Compound & Space group & Case & Functional & VBM depth below vacuum [eV] \\
\hline
SnSi$_3$(100) & Pmma & slab thickness 6.0 Å, H-passivated & DFT (LDA) & 4.6 \\